Compound & Space group & Functional & Result \\
\hline
monoclinic ScLiGe₂O₆ & P2₁/c & r2SCAN & electron density of states mass 0.53 m_e; effective density of conduction states at 300 K 9.8e+18 per cm³; distance to the next conduction band 0.79 eV; hole mass 7.0 m_e; hole density of states mass 8.7 m_e; effective density of valence states at 300 K 6.4e+20 per cm³ \\
monoclinic Bi₆Sc₅Ca & C2/m & r2SCAN+rVV10 & calculated band gap with spin-orbit coupling 0.00 eV \\
Cu3AuZn2 & C2/c & r2SCAN & reflectance (450 nm) 50 %; reflectance (550 nm) 67 %; reflectance (633 nm) 78 %; reflectance (650 nm) 81 % \\
trigonal TiCrAsO₆ & P-31c & r2SCAN+U shifted to the HSE06 gap & refractive index at 589 nm (across c) 2.32; refractive index at 589 nm (along c) 2.21 \\
monoclinic Sn₅Zn₂Sr₅ & C2/m & r2SCAN & formation energy -0.60 eV/atom \\
monoclinic Tl₃NaRb₂Br₆ & C2/m & r2SCAN+rVV10 shifted to the HSE06 gap & onset of direct absorption at 1 per μm 4.17 eV; calculated onset above band gap 0.17 eV; onset of direct absorption at 10 per μm 4.85 eV; direct absorption at 589 nm 0.00 per μm; efficiency of an ideal solar cell 0.5 μm thick by direct absorption 0.0 % \\
trigonal calcium hydroxychloride (Ca(OH)Cl) & P3m1 & r2SCAN + SOC & valence spin splitting 0.00 meV; conduction spin splitting 0.00 meV \\
tetragonal Ga₇NiLa₂ & P4mm & r2SCAN & volume 19.4 Å³/atom \\
rhombohedral hydrogen silsesquioxane (H₂Si₂O₃) & R-3 & HSE06 & calculated least direct gap 8.25 eV; calculated band gap with spin-orbit coupling 8.09 eV \\
tetragonal CaSr₂BaSb₂O & I4mm & r2SCAN+rVV10 & formation energy -1.82 eV/atom \\
tetragonal Zn₈Cu₄Zr & I4/mmm & r2SCAN & mean Bader basin volume (Zr) 15.6 Å³; mean Bader basin volume (Cu) 12.9 Å³; mean Bader basin volume (Zn) 13.9 Å³ \\
orthorhombic SnGaAgSc & Pmmm & r2SCAN & calculated band gap 0.00 eV \\
triclinic CrCsSe₃ & P-1 & r2SCAN+rVV10 & hole mass (at 16° from a) 1.4 m_e; hole mass (at 4° from c) 8.6 m_e; hole mass (at 2° from the normal to the ac plane) 32 m_e \\
trigonal V₂GdK₂RbO₈ & P-3m1 & r2SCAN & hole mass (in the ab plane) 5.4 m_e; hole mass (along c) 4.4 m_e \\
triclinic SrC₄O₄·3H₂O & P-1 & r2SCAN+rVV10 & mean Bader basin volume (Sr) 16.9 Å³; mean Bader basin volume (H) 1.8 Å³; mean Bader basin volume (C) 7.1 Å³; mean Bader basin volume (O) 17.0 Å³ \\
monoclinic LiBrO₄·H₂O & C2/c & r2SCAN & electron mass (along b) 0.78 m_e; electron mass (at 10° from the normal to the ab plane) 0.90 m_e; electron mass (at 10° from a) 1.1 m_e \\